Relaxed structures from a DFT study of these cases:
- an O vacancy with added F near the interface of amorphous La2O3 on amorphous SiO2
- an O vacancy near the interface of amorphous La2O3 on amorphous SiO2

They can include metastable forms and reference structures, such as a clean host or a free molecule. Learned potentials proposed many of the starting structures, and made any amorphous part.

A periodic cell (FLa36O124Si35, charge -1), relaxed in r2SCAN:
196
Lattice="11 0 0 0 11 0 0 0 26.0342" pbc="T T T"
Si 1.257 3.884 0.078
La 4.818 10.414 0.108
O 5.59 8.057 0.203
O 0.87 8.174 0.32
La 1.244 0.87 0.491
O 7.315 10.832 0.582
La 8.597 2.982 0.827
O 9.887 0.4 0.851
O 10.995 3.257 0.873
O 2.611 3.376 0.886
La 10.226 6.436 0.924
O 2.938 10.49 1.124
La 2.747 6.925 1.316
O 6.01 3.196 1.628
O 8.654 4.939 2.222
La 7.218 8.92 2.433
O 9.493 8.321 2.52
O 5.315 10.473 2.469
O 0.782 6.003 2.595
O 4.076 5.688 2.778
O 1.192 0.932 2.913
O 8.536 1.983 2.884
La 6.384 5.176 3.034
O 2.653 8.254 3.236
La 10.017 0.03 3.314
La 2.651 3.817 3.434
La 6.296 1.406 3.495
La 3 10.536 3.516
O 6.422 7.431 3.987
La 0.201 7.571 4.189
O 3.933 2.122 4.289
La 9.622 3.933 4.256
O 7.929 10.19 4.345
O 6.922 3.75 4.701
La 4.067 7.305 4.889
O 0.956 3.689 5.042
O 0.547 9.899 4.996
O 10.031 1.65 5.074
O 3.795 4.928 5.385
O 9.478 6.017 5.417
O 6.133 1.109 5.811
O 1.803 7.136 5.792
O 3.511 9.673 5.825
La 1.059 1.373 5.943
La 7.678 8.357 6.006
La 5.191 3.306 6.26
La 8.354 1.068 6.508
O 5.618 7.893 6.919
La 1.943 5.062 6.955
La 1.674 9.066 7.145
La 5.09 10.409 7.547
O 8.794 3.154 7.607
O 7.601 10.183 7.616
O 10.599 0.455 7.725
O 1.646 2.674 7.744
La 9.054 5.668 7.742
O 9.317 7.976 7.774
F 6.593 5.032 7.937
O 3.831 4.564 8.336
O 5.382 1.871 8.361
O 0.112 5.155 8.513
O 2.448 7.221 8.507
O 2.891 10.627 8.512
La 4.758 6.728 8.975
La 9.511 9.88 9.096
La 10.713 2.786 9.154
La 3.322 2.456 9.372
La 7.17 3.002 9.36
O 5.074 9.088 9.732
O 8.91 1.436 10.07
O 8.671 4.675 10.143
La 1.226 6.265 10.353
O 0.346 8.663 10.515
O 1.331 3.649 10.665
La 2.873 9.781 10.723
O 2.659 1.052 11.143
O 6.215 6.544 11.095
O 3.265 7.135 11.183
O 8.593 9.796 11.351
O 4.219 3.725 11.527
O 6.586 2.364 11.6
La 6.423 8.815 11.57
La 8.545 1.096 12.249
La 8.104 5.388 12.156
Si 5.438 3.138 12.429
O 4.958 10.52 12.352
La 2.025 2.643 12.571
O 10.749 6.303 12.614
La 10.376 8.787 12.645
La 4.314 6.05 12.809
O 0.012 1.449 12.955
O 1.667 9.632 13.061
O 8.864 3.344 13.237
O 6.065 4.412 13.199
O 2.003 5.056 13.279
O 8.263 7.648 13.35
O 4.689 2.046 13.421
Si 4.839 0.429 13.653
Si 0.614 5.651 13.828
O 5.748 7.737 13.846
O 9.594 10.66 14.061
Si 10.68 0.794 14.41
O 3.493 0.099 14.488
O 6.226 0.275 14.546
Si 2.154 10.181 14.48
Si 7.189 7.755 14.566
Si 9.49 3.483 14.704
O 10.741 4.539 14.652
O 0.964 6.854 14.927
O 1.008 0.164 15.138
O 10.038 2.053 15.279
O 3.558 6.376 15.431
O 2.52 8.908 15.437
O 7.409 9.098 15.467
O 7.468 6.536 15.618
O 8.312 4.049 15.697
Si 2.245 7.366 15.763
Si 6.766 10.507 15.876
O 5.67 4.754 16.173
Si 7.276 5.115 16.335
Si 4.264 5.418 16.595
O 7.859 0.403 16.675
O 3.137 4.304 16.948
O 5.493 10.289 16.861
O 2.103 7.283 17.382
O 0.982 2.899 17.736
O 7.625 5.178 17.937
O 4.516 6.397 17.863
Si 8.299 1.168 18.02
O 9.908 1.34 18.14
O 7.585 2.615 18.144
Si 2.382 3.571 18.178
Si 3.367 7.421 18.404
Si 5.184 9.909 18.393
O 3.924 8.917 18.457
O 3.399 2.427 18.682
Si 10.767 2.566 18.763
O 9.775 3.847 18.907
Si 8.152 3.958 18.865
O 6.507 9.195 19.042
O 4.802 0.248 19.223
O 7.827 0.396 19.35
O 1.941 4.614 19.348
Si 3.748 1.315 19.799
O 2.938 6.962 19.868
Si 7.559 9.967 20.012
O 0.382 2.201 20.228
O 2.409 0.535 20.267
O 8.997 9.256 20.251
O 7.626 4.055 20.39
Si 2.503 5.559 20.534
O 4.395 2.134 21.042
Si 1.092 1.018 21.097
O 3.794 4.779 21.093
O 0.257 8.225 21.195
O 0.014 10.829 21.184
Si 10.206 9.444 21.338
O 6.765 10.194 21.392
O 1.468 5.975 21.716
Si 4.377 3.513 21.89
Si 7.44 3.826 21.977
Si 1.281 7.521 22.241
O 2.776 8.191 22.214
O 5.863 3.885 22.343
O 1.633 1.541 22.53
O 7.985 2.377 22.495
O 8.147 5.014 22.789
O 9.495 9.438 22.777
Si 6.239 10.136 22.89
O 4.679 9.756 23.072
O 3.495 3.312 23.231
Si 3.797 8.433 23.426
O 6.328 0.589 23.586
O 4.838 7.245 23.723
O 0.764 7.775 23.744
O 7.1 9.052 23.72
Si 2.432 2.179 23.801
Si 7.505 1.685 23.899
Si 8.678 8.72 23.949
O 8.922 7.144 24.013
Si 8.244 5.68 24.265
O 8.738 0.877 24.598
O 1.319 2.971 24.691
O 0.88 10.343 24.746
O 3.326 1.316 24.83
O 2.975 8.698 24.813
O 6.917 2.745 24.93
O 6.773 5.955 24.913
Si 1.263 8.829 24.951
Si 5.421 6.813 25.208
O 9.115 4.904 25.33
O 9.088 9.316 25.389
La 4.78 3.469 25.811
O 4.396 5.74 25.83
O 1.235 5.454 25.896
Si 8.756 10.841 25.901

A periodic cell (FLa36O124Si35, net moment 1 μB), relaxed in r2SCAN:
196
Lattice="11 0 0 0 11 0 0 0 26.0342" pbc="T T T"
O 4.62 5.779 0.029
Si 1.397 3.879 0.103
La 4.897 10.441 0.059
O 5.786 8.113 0.233
O 0.98 8.176 0.361
La 1.376 0.848 0.508
O 7.438 10.884 0.571
La 8.76 2.996 0.681
O 10.024 0.403 0.786
O 0.14 3.3 0.942
O 2.761 3.336 0.875
La 10.341 6.445 0.866
O 3.02 10.419 1.12
La 2.827 6.952 1.411
O 6.108 3.234 1.505
O 8.769 4.995 2.109
La 7.27 8.973 2.399
O 5.398 10.562 2.381
O 0.889 6.032 2.574
O 9.544 8.284 2.552
O 8.724 2.036 2.73
La 6.495 5.271 2.812
O 1.393 0.929 3.006
O 4.104 5.61 2.95
La 10.084 0.01 3.278
La 6.489 1.508 3.291
La 2.81 3.698 3.398
O 2.743 8.231 3.399
La 3.196 10.551 3.527
O 6.341 7.521 3.888
La 9.738 3.871 4.088
O 4.243 2.078 4.229
La 0.207 7.532 4.192
O 7.908 10.379 4.264
O 7.031 3.791 4.417
O 1.055 3.572 4.846
O 0.26 9.787 4.921
O 10.041 1.66 5.034
La 4.045 7.079 4.983
O 5.955 1.232 5.647
O 3.647 4.812 5.637
O 10.108 5.703 5.601
La 1.153 1.419 5.886
La 7.322 8.489 6.049
O 2.847 10.675 6.001
O 1.824 7.307 6.051
La 5.503 3.595 6.269
La 8.353 1.019 6.403
F 6.763 6.016 6.35
La 1.414 5.081 6.736
O 5.15 8.309 6.771
La 1.207 9.305 7.082
O 8.302 3.132 7.461
O 10.46 0.264 7.648
O 7.346 10.333 7.599
La 8.8 5.617 7.697
O 8.896 7.951 7.715
La 4.744 10.56 7.66
O 1.489 2.792 7.76
O 4.987 1.875 8.279
O 5.531 4.608 8.547
O 10.872 5.192 8.55
O 2.69 9.77 8.659
O 2.73 5.549 8.831
La 4.699 6.81 9.095
La 9.226 9.854 9.139
La 10.559 2.841 9.206
La 3.283 3.13 9.311
La 6.904 2.882 9.366
O 5.131 9.213 9.827
O 8.891 1.379 10.074
O 8.501 4.563 10.063
La 1.09 6.142 10.422
O 0.011 8.539 10.471
O 1.103 3.708 10.696
O 2.66 1.288 10.826
La 2.873 9.902 10.876
O 6.086 6.627 11.134
O 3.162 7.294 11.116
O 8.467 9.849 11.412
O 4.147 3.831 11.583
O 6.503 2.407 11.694
La 6.336 8.899 11.697
La 7.999 5.378 12.085
La 8.517 1.154 12.273
O 4.828 10.615 12.439
La 1.994 2.611 12.508
Si 5.359 3.215 12.495
La 10.259 8.765 12.635
O 10.623 6.271 12.657
La 4.217 6.141 12.795
O 0.019 1.452 13.004
O 1.567 9.723 13.064
O 8.857 3.41 13.219
O 5.987 4.501 13.236
O 1.925 5.082 13.184
O 8.155 7.619 13.343
O 4.573 2.136 13.476
Si 4.736 0.521 13.746
Si 0.554 5.639 13.83
O 5.65 7.747 13.909
O 9.51 10.69 14.029
Si 10.61 0.791 14.44
O 3.35 0.202 14.528
Si 2.057 10.209 14.512
O 6.12 0.356 14.623
Si 7.113 7.757 14.588
Si 9.458 3.511 14.705
O 10.758 4.505 14.694
O 0.939 6.849 14.911
O 0.879 0.108 15.22
O 9.937 2.053 15.274
O 3.515 6.36 15.424
O 2.507 8.9 15.377
O 7.361 9.148 15.404
O 8.279 4.096 15.676
O 7.412 6.587 15.681
Si 2.216 7.368 15.751
Si 6.718 10.528 15.896
O 5.646 4.759 16.188
Si 7.244 5.14 16.351
Si 4.237 5.421 16.597
O 7.833 0.394 16.692
O 5.466 10.259 16.891
O 3.116 4.308 16.96
O 2.082 7.329 17.37
O 0.982 2.891 17.743
O 7.614 5.171 17.946
O 4.483 6.414 17.854
Si 8.302 1.156 18.029
O 9.911 1.337 18.129
O 7.581 2.599 18.158
Si 2.39 3.544 18.185
Si 3.337 7.433 18.409
Si 5.197 9.888 18.433
O 3.923 8.916 18.52
O 3.423 2.393 18.646
Si 10.766 2.558 18.767
O 9.768 3.835 18.92
Si 8.146 3.949 18.866
O 6.538 9.172 19.045
O 4.846 0.236 19.262
O 7.869 0.367 19.363
O 1.972 4.552 19.394
Si 3.781 1.315 19.792
O 2.879 6.949 19.855
Si 7.611 9.928 20.007
O 0.386 2.19 20.23
O 9.054 9.218 20.249
O 2.444 0.545 20.277
O 7.6 4.061 20.384
Si 2.517 5.541 20.548
O 4.419 2.166 21.02
Si 1.117 1.018 21.092
O 3.85 4.823 21.107
O 0.338 8.216 21.233
O 0.058 10.813 21.166
Si 10.268 9.424 21.33
O 6.825 10.139 21.396
O 1.493 5.937 21.751
Si 4.406 3.533 21.881
Si 7.458 3.814 21.967
Si 1.346 7.486 22.277
O 2.874 8.087 22.265
O 8.022 2.355 22.442
O 5.888 3.868 22.387
O 1.646 1.541 22.535
O 8.178 5.002 22.773
O 9.562 9.443 22.774
Si 6.312 10.084 22.892
O 4.762 9.68 23.106
O 3.51 3.322 23.218
Si 3.891 8.352 23.473
O 6.399 0.544 23.582
O 7.18 9.013 23.731
Si 7.582 1.649 23.848
Si 2.47 2.167 23.79
O 4.927 7.17 23.826
O 0.842 7.767 23.785
Si 8.763 8.708 23.941
O 9.022 7.134 23.984
Si 8.353 5.67 24.235
O 8.832 0.863 24.545
O 1.383 2.948 24.728
O 3.395 1.303 24.799
O 1.002 10.333 24.772
O 7.018 2.727 24.876
O 3.074 8.652 24.855
O 6.916 5.939 24.975
Si 1.37 8.817 24.979
O 9.288 4.888 25.243
Si 5.583 6.827 25.302
O 9.174 9.304 25.385
La 4.894 3.499 25.682
O 1.422 5.45 25.915
Si 8.868 10.846 25.865

A periodic cell (FLa36O124Si35, charge -1), relaxed in r2SCAN:
196
Lattice="11 0 0 0 11 0 0 0 26.0342" pbc="T T T"
La 4.835 10.479 0.001
Si 1.282 3.915 0.237
O 5.715 8.129 0.173
O 0.886 8.212 0.308
La 1.24 0.814 0.435
O 7.3 10.956 0.516
O 9.861 0.477 0.802
La 8.527 3.047 0.829
La 10.157 6.568 0.903
O 2.715 3.521 0.962
O 2.948 10.38 0.993
O 0.058 3.263 1.083
O 6.104 3.401 1.438
La 2.659 6.905 1.413
O 8.724 5.062 2.179
La 7.181 9.088 2.419
O 5.303 10.577 2.365
O 0.622 6.009 2.638
O 9.462 8.362 2.632
O 1.18 0.718 2.767
O 8.54 2.137 2.942
O 4.205 5.95 2.902
La 6.55 5.461 3.074
La 10.024 0.069 3.285
La 3.335 3.809 3.432
O 2.424 8.18 3.39
La 3.08 10.48 3.37
La 6.301 1.528 3.524
La 10.33 3.962 3.778
O 6.29 7.733 4.004
O 5.663 3.741 4.106
O 3.672 1.667 4.266
La 0.202 7.598 4.287
O 7.838 10.394 4.316
O 1.463 3.618 4.74
O 10.382 1.799 4.955
O 0.309 9.937 5.032
La 3.973 7.378 5.051
O 10.358 5.563 5.513
La 1.543 1.479 5.598
F 7.321 5.549 5.567
O 3.776 5.129 5.734
O 6.562 1.737 5.785
O 3.297 10.045 5.883
La 7.453 8.489 6.035
O 1.791 7.367 6.215
La 8.645 1.036 6.344
La 5.549 3.734 6.41
La 1.587 5.049 6.743
O 5.383 8.072 6.977
La 1.371 9.477 7.099
O 1.653 2.673 7.613
O 8.79 3.039 7.632
La 8.932 5.519 7.611
O 9.047 7.878 7.635
O 7.484 10.31 7.562
La 4.934 10.478 7.694
O 10.587 0.253 7.829
O 5.122 2.003 8.325
O 6.399 4.966 8.282
O 0.009 5.101 8.553
O 2.801 10.444 8.645
O 3.001 5.23 8.88
La 10.674 2.617 9.062
La 4.904 6.69 9.055
La 9.326 9.804 9.112
La 7.13 2.899 9.342
La 3.215 2.702 9.392
O 5.105 9.126 9.776
O 8.942 1.322 10.097
O 8.638 4.52 10.198
La 1.254 5.876 10.403
O 0.264 8.718 10.472
O 1.183 3.541 10.717
La 2.797 9.789 10.832
O 2.666 1.144 11.079
O 3.211 7.203 11.081
O 6.16 6.589 11.156
O 8.517 9.777 11.385
O 4.191 3.757 11.527
O 6.541 2.328 11.631
La 6.366 8.865 11.667
La 8.09 5.347 12.128
La 8.564 1.107 12.264
Si 5.402 3.142 12.435
O 4.819 10.508 12.43
La 2.008 2.566 12.63
O 10.651 6.236 12.626
La 10.337 8.747 12.59
La 4.29 6.084 12.752
O 0.032 1.397 13.05
O 1.951 5.059 13.147
O 1.592 9.665 13.091
O 6.023 4.42 13.2
O 8.86 3.33 13.269
O 4.618 2.068 13.432
O 8.206 7.655 13.366
Si 4.745 0.453 13.706
Si 0.579 5.608 13.798
O 5.687 7.726 13.89
O 9.531 10.628 14.065
O 3.368 0.176 14.528
Si 10.625 0.73 14.479
Si 2.088 10.164 14.526
O 6.131 0.288 14.586
Si 7.141 7.753 14.588
Si 9.494 3.456 14.731
O 10.797 4.456 14.661
O 0.964 6.814 14.882
O 0.907 0.05 15.251
O 9.986 2.011 15.323
O 3.534 6.294 15.405
O 2.558 8.853 15.383
O 7.334 9.107 15.485
O 7.433 6.545 15.646
O 8.337 4.072 15.718
Si 2.245 7.317 15.723
Si 6.712 10.522 15.901
O 5.672 4.715 16.182
Si 7.269 5.115 16.344
Si 4.255 5.366 16.586
O 7.827 0.426 16.661
O 5.461 10.336 16.919
O 3.142 4.243 16.962
O 2.086 7.26 17.34
O 0.948 2.881 17.748
O 4.491 6.371 17.837
O 7.613 5.192 17.945
Si 8.265 1.179 18.015
O 9.872 1.341 18.158
O 7.555 2.627 18.162
Si 2.363 3.524 18.187
Si 3.342 7.399 18.371
O 3.904 8.892 18.441
Si 5.155 9.897 18.435
O 3.35 2.358 18.703
Si 10.735 2.562 18.784
O 9.746 3.845 18.937
Si 8.125 3.972 18.878
O 6.485 9.171 19.061
O 4.749 0.197 19.315
O 7.781 0.384 19.325
O 1.931 4.576 19.351
O 2.89 6.949 19.828
Si 3.703 1.288 19.86
Si 7.557 9.956 20.001
O 0.347 2.199 20.249
O 9.008 9.271 20.24
O 2.368 0.533 20.376
O 7.568 4.111 20.389
Si 2.484 5.55 20.514
O 4.353 2.149 21.073
O 3.798 4.806 21.073
Si 1.04 1.046 21.17
O 0.273 8.249 21.191
O 10.965 10.854 21.27
Si 10.195 9.442 21.358
O 6.788 10.191 21.389
O 1.443 5.962 21.692
Si 4.339 3.54 21.899
Si 7.402 3.854 21.973
Si 1.284 7.508 22.225
O 2.794 8.145 22.186
O 7.976 2.396 22.424
O 5.827 3.888 22.373
O 1.546 1.631 22.595
O 8.104 5.034 22.806
O 9.467 9.359 22.783
Si 6.222 10.171 22.866
O 4.662 9.775 23.019
O 3.421 3.395 23.228
Si 3.813 8.43 23.389
O 6.296 0.638 23.534
O 4.889 7.28 23.716
O 0.776 7.741 23.735
O 7.069 9.121 23.75
Si 7.515 1.698 23.833
Si 2.392 2.256 23.847
Si 8.628 8.732 23.986
O 8.811 7.154 24.115
Si 8.181 5.659 24.302
O 8.746 0.853 24.485
O 0.872 10.32 24.677
O 3.327 1.367 24.814
O 1.318 3.003 24.829
O 2.987 8.695 24.765
O 6.97 2.774 24.863
O 6.684 5.859 24.947
Si 1.287 8.819 24.919
Si 5.418 6.875 25.233
O 9.1 4.908 25.342
O 9.066 9.348 25.413
La 4.859 3.626 25.702
Si 8.744 10.904 25.848
O 4.322 5.892 25.877
O 1.173 5.477 25.999

A periodic cell (FLa36O124Si35, net moment 1 μB), relaxed in r2SCAN:
196
Lattice="11 0 0 0 11 0 0 0 26.0342" pbc="T T T"
Si 1.277 3.901 0.23
O 5.739 8.111 0.18
O 0.913 8.176 0.336
La 1.205 0.811 0.383
O 7.282 10.943 0.544
O 9.842 0.456 0.815
La 8.534 3.015 0.794
La 10.148 6.549 0.873
O 2.711 3.552 0.979
O 2.925 10.415 0.973
O 0.052 3.246 1.072
O 6.123 3.389 1.413
La 2.652 6.796 1.389
O 8.729 5.034 2.167
La 7.163 9.004 2.355
O 5.271 10.517 2.386
O 0.618 5.965 2.623
O 9.462 8.345 2.623
O 1.171 0.76 2.726
O 8.535 2.127 2.936
O 4.16 5.793 2.929
La 6.557 5.315 3.042
La 10.027 0.051 3.286
La 2.967 10.418 3.322
O 2.491 8.112 3.37
La 6.365 1.405 3.523
La 3.32 3.697 3.462
La 10.34 3.925 3.749
O 6.309 7.627 3.952
O 5.606 3.588 4.084
La 0.21 7.566 4.244
O 7.828 10.365 4.283
O 3.618 1.528 4.488
O 1.454 3.576 4.768
O 0.429 9.91 4.943
O 10.328 1.761 4.968
La 4.025 7.223 4.98
F 7.324 5.366 5.49
O 10.368 5.559 5.494
O 3.78 5.031 5.731
La 1.45 1.453 5.755
O 6.538 1.641 5.806
O 3.246 10.554 5.876
La 7.434 8.561 5.972
O 1.844 7.37 6.148
La 8.649 1.082 6.424
La 5.586 3.673 6.401
La 1.57 5.067 6.744
O 5.329 8.18 6.877
La 1.252 9.393 7.121
La 8.925 5.568 7.522
O 9.095 7.936 7.505
O 8.748 3.107 7.625
O 7.461 10.317 7.573
O 1.561 2.743 7.722
La 4.979 10.559 7.743
O 10.605 0.121 7.753
O 5.092 2.034 8.344
O 6.381 5.025 8.269
O 10.975 5.216 8.545
O 2.809 10.068 8.597
O 2.977 5.366 8.874
La 4.904 6.792 9.053
La 9.278 9.798 9.117
La 10.619 2.82 9.207
La 3.216 2.91 9.405
La 7.106 2.972 9.364
O 5.218 9.185 9.782
O 8.919 1.332 10.051
O 8.711 4.46 10.236
La 1.218 6.067 10.407
O 0.208 8.591 10.457
O 1.188 3.683 10.745
La 2.839 9.828 10.851
O 2.635 1.218 10.956
O 6.181 6.616 11.148
O 3.239 7.298 11.104
O 8.53 9.799 11.399
O 4.209 3.805 11.549
O 6.548 2.367 11.64
La 6.385 8.886 11.716
La 8.105 5.368 12.15
La 8.569 1.136 12.248
O 4.812 10.554 12.418
Si 5.417 3.178 12.457
La 2.021 2.605 12.609
O 10.671 6.258 12.63
La 10.327 8.758 12.617
La 4.292 6.114 12.773
O 0.05 1.439 13.036
O 1.59 9.699 13.068
O 6.041 4.457 13.215
O 1.974 5.083 13.181
O 8.865 3.35 13.267
O 4.621 2.099 13.434
O 8.215 7.657 13.382
Si 4.745 0.483 13.711
Si 0.592 5.63 13.812
O 5.699 7.733 13.905
O 9.533 10.671 14.031
O 3.357 0.209 14.51
Si 10.632 0.764 14.464
Si 2.085 10.187 14.512
O 6.125 0.298 14.587
Si 7.152 7.761 14.61
Si 9.495 3.479 14.735
O 10.794 4.483 14.662
O 0.962 6.844 14.888
O 0.9 0.064 15.235
O 9.993 2.033 15.316
O 3.537 6.319 15.411
O 2.564 8.875 15.357
O 7.351 9.129 15.476
O 8.33 4.088 15.712
O 7.444 6.562 15.67
Si 2.248 7.344 15.727
Si 6.714 10.535 15.905
O 5.671 4.738 16.187
Si 7.269 5.127 16.359
Si 4.253 5.385 16.594
O 7.83 0.44 16.655
O 5.467 10.329 16.921
O 3.14 4.259 16.959
O 2.086 7.298 17.34
O 0.952 2.888 17.747
O 4.482 6.386 17.848
Si 8.274 1.181 18.014
O 7.618 5.192 17.956
O 9.881 1.345 18.147
O 7.561 2.626 18.161
Si 2.369 3.527 18.184
Si 3.337 7.418 18.382
Si 5.164 9.902 18.442
O 3.906 8.907 18.459
O 3.36 2.359 18.688
Si 10.742 2.562 18.783
O 9.751 3.842 18.946
Si 8.13 3.968 18.883
O 6.492 9.172 19.068
O 4.769 0.21 19.314
O 7.801 0.377 19.322
O 1.945 4.568 19.36
O 2.87 6.958 19.832
Si 3.714 1.296 19.851
Si 7.566 9.955 20.006
O 0.351 2.188 20.248
O 9.01 9.264 20.265
O 2.384 0.535 20.372
O 7.565 4.096 20.392
Si 2.49 5.552 20.516
O 4.356 2.164 21.066
O 3.817 4.828 21.076
Si 1.051 1.038 21.163
O 0.266 8.229 21.221
O 10.984 10.839 21.276
Si 10.202 9.434 21.375
O 6.791 10.205 21.392
O 1.449 5.943 21.703
Si 4.347 3.553 21.892
Si 7.406 3.837 21.972
Si 1.283 7.483 22.241
O 2.789 8.13 22.203
O 7.971 2.374 22.426
O 5.834 3.882 22.388
O 1.553 1.62 22.595
O 8.12 5.014 22.803
O 9.482 9.364 22.808
Si 6.223 10.152 22.866
O 4.665 9.756 23.032
O 3.424 3.404 23.221
Si 3.816 8.411 23.397
O 6.294 0.611 23.557
O 4.891 7.261 23.726
O 7.071 9.091 23.739
Si 7.51 1.678 23.831
Si 2.405 2.256 23.832
O 0.788 7.698 23.762
Si 8.631 8.717 23.989
O 8.829 7.138 24.125
Si 8.194 5.642 24.292
O 8.736 0.842 24.509
O 0.857 10.274 24.688
O 3.34 1.372 24.807
O 1.331 2.991 24.829
O 2.999 8.679 24.783
O 6.969 2.761 24.859
O 6.7 5.845 24.945
Si 1.297 8.78 24.937
Si 5.438 6.861 25.234
O 9.107 4.885 25.338
O 9.037 9.325 25.434
La 4.864 3.605 25.674
O 4.352 5.873 25.893
Si 8.722 10.883 25.863
O 1.151 5.459 25.975
La 4.817 10.467 26.025

A periodic cell (FLa36O124Si35, charge -2, net moment 1 μB), relaxed in r2SCAN:
196
Lattice="11 0 0 0 11 0 0 0 26.0342" pbc="T T T"
Si 1.348 3.883 0.042
La 4.867 10.431 0.104
O 5.697 8.08 0.228
O 0.933 8.19 0.331
La 1.3 0.853 0.477
O 7.372 10.825 0.504
O 9.939 0.403 0.786
La 8.698 2.978 0.769
O 2.709 3.328 0.804
O 0.098 3.267 0.861
La 10.305 6.438 0.919
O 2.966 10.426 1.086
La 2.802 6.996 1.409
O 6.12 3.262 1.471
O 8.793 4.954 2.163
O 5.36 10.544 2.404
O 9.493 8.234 2.543
La 7.23 9.011 2.474
O 0.889 6.094 2.57
La 6.46 5.346 2.716
O 8.606 2.011 2.803
O 1.222 0.892 2.858
O 4.091 5.651 2.894
La 10.028 0.032 3.3
La 2.724 3.727 3.339
La 6.318 1.56 3.44
O 2.779 8.254 3.366
La 3.075 10.618 3.508
O 3.986 1.977 3.854
O 6.353 7.499 3.92
La 0.155 7.529 4.232
La 9.592 3.854 4.257
O 6.937 3.98 4.373
O 7.871 10.268 4.37
O 0.998 3.565 4.862
O 0.333 9.809 4.855
La 4.046 7.111 4.957
O 10.033 1.615 5.062
O 3.669 4.819 5.614
O 10.115 5.708 5.628
O 6.313 1.537 5.753
La 1.172 1.417 5.915
O 1.828 7.294 6.003
O 2.876 10.708 6.025
La 7.41 8.475 6.085
La 5.587 3.688 6.297
La 8.394 0.976 6.516
F 6.883 6.034 6.524
La 1.458 5.073 6.713
O 5.186 8.271 6.773
La 1.137 9.269 7.084
O 9.401 8.127 7.445
O 8.508 3.203 7.466
O 10.643 0.29 7.715
O 1.559 2.808 7.748
O 7.382 10.213 7.686
La 4.744 10.486 7.7
La 8.925 5.753 7.831
O 5.008 1.792 8.361
O 5.545 4.556 8.598
O 10.954 5.198 8.569
O 2.716 9.574 8.624
O 2.772 5.541 8.83
La 4.719 6.807 9.085
La 10.606 2.812 9.163
La 9.328 9.801 9.184
La 6.979 2.838 9.308
La 3.347 3.11 9.302
O 5.118 9.164 9.825
O 8.925 1.356 10.027
O 8.57 4.475 10.07
La 1.136 6.109 10.437
O 0.211 8.742 10.528
O 1.145 3.705 10.702
O 2.639 1.234 10.8
La 2.771 9.814 10.85
O 3.132 7.268 11.146
O 5.989 6.573 11.193
O 8.519 9.932 11.475
O 6.539 2.417 11.647
O 4.159 3.808 11.59
La 6.397 8.868 11.627
La 8.023 5.42 11.999
La 8.569 1.184 12.245
O 4.837 10.552 12.421
La 2.036 2.575 12.475
Si 5.396 3.203 12.473
La 10.266 8.771 12.635
O 10.68 6.276 12.663
La 4.25 6.125 12.796
O 0.035 1.473 13.02
O 1.571 9.721 13.117
O 8.884 3.453 13.224
O 6.01 4.473 13.247
O 1.946 5.034 13.249
O 4.622 2.094 13.436
O 8.182 7.612 13.375
Si 4.763 0.48 13.705
Si 0.58 5.637 13.849
O 5.665 7.771 13.916
O 9.539 10.708 14.075
O 3.391 0.197 14.533
Si 10.631 0.819 14.457
Si 2.077 10.233 14.541
O 6.147 0.325 14.594
Si 7.123 7.758 14.591
Si 9.465 3.541 14.709
O 10.742 4.562 14.752
O 0.968 6.868 14.917
O 0.919 0.167 15.245
O 9.957 2.087 15.288
O 3.539 6.395 15.445
O 2.508 8.937 15.443
O 7.388 9.13 15.444
O 8.272 4.085 15.699
O 7.393 6.587 15.701
Si 2.231 7.392 15.761
Si 6.725 10.515 15.877
O 5.639 4.745 16.204
Si 7.238 5.136 16.35
Si 4.239 5.429 16.598
O 7.812 0.399 16.697
O 3.103 4.323 16.949
O 5.455 10.254 16.863
O 2.083 7.32 17.383
O 0.974 2.89 17.729
O 4.486 6.4 17.877
Si 8.288 1.158 18.026
O 7.603 5.174 17.953
O 9.898 1.334 18.119
O 7.57 2.6 18.167
Si 2.38 3.549 18.166
Si 3.34 7.426 18.413
Si 5.194 9.887 18.402
O 3.927 8.909 18.519
O 3.413 2.393 18.618
Si 10.757 2.554 18.748
O 9.766 3.835 18.905
Si 8.142 3.952 18.864
O 6.54 9.177 19.012
O 4.84 0.237 19.229
O 7.863 0.373 19.367
O 1.961 4.549 19.383
Si 3.771 1.311 19.761
O 2.874 6.947 19.858
Si 7.601 9.925 19.991
O 2.432 0.536 20.234
O 0.374 2.176 20.209
O 9.044 9.21 20.214
O 7.614 4.065 20.386
Si 2.513 5.534 20.539
O 4.411 2.159 20.987
Si 1.109 1 21.064
O 3.853 4.815 21.075
O 0.055 10.789 21.134
O 0.31 8.189 21.202
Si 10.251 9.406 21.308
O 6.807 10.11 21.375
O 1.486 5.925 21.739
Si 4.4 3.522 21.858
Si 7.458 3.803 21.968
O 2.838 8.102 22.234
Si 1.322 7.478 22.259
O 8.021 2.343 22.427
O 5.882 3.853 22.356
O 1.643 1.524 22.496
O 9.53 9.427 22.738
O 8.166 4.985 22.782
Si 6.285 10.087 22.874
O 4.732 9.687 23.057
O 3.49 3.316 23.175
Si 3.853 8.372 23.448
O 6.37 0.557 23.53
O 7.154 9.021 23.718
Si 7.566 1.639 23.838
Si 2.45 2.167 23.762
O 4.884 7.184 23.787
O 0.807 7.756 23.756
O 8.982 7.124 23.941
Si 8.737 8.698 23.922
Si 8.315 5.667 24.246
O 8.802 0.819 24.507
O 1.347 2.97 24.649
O 0.941 10.329 24.708
O 3.367 1.303 24.764
O 3.028 8.67 24.818
O 7.005 2.717 24.861
O 6.865 5.957 24.944
Si 1.322 8.822 24.952
O 9.22 4.897 25.28
Si 5.514 6.813 25.273
O 9.166 9.287 25.356
La 4.861 3.46 25.707
Si 8.818 10.821 25.844
O 1.36 5.456 25.89
O 4.546 5.746 25.989
